First-principles data

Q: What does HSE06 on r2SCAN geometries give for an O atom (bonded to 1 In, 1 Ga and 1 Zn; 3.83 Å from the defect) at interstitial H (charge +1; as a hydroxyl; nearest metals Zn at 2.5 Å, Zn at 2.6 Å, In at 2.7 Å, Zn at 2.9 Å and Zn at 3.0 Å) in amorphous InGaZnO4 (cooled at 3 K/ps) (remark: such values missed their lab check; a learned potential made the glass)?
A: The ¹⁷O NMR quadrupolar coupling parameter C_Q is 3.86 MHz.